- ordered In$_{0.4}$Al$_{0.6}$P$_{0.8}$Sb$_{0.2}$ (R3m, no. 160): DFT (PBEsol) heat of formation -0.28 eV atom⁻¹
- Ti2NbGe2 (P4/mbm), (100) surface, 10.2 Å film: DFT (r2SCAN) average distance from each atom to its closest neighbor 2.589 Å, z$_{max}$ − z$_{min}$ of the slab's atomic positions 8.880 Å, closest atom–atom distance 2.539 Å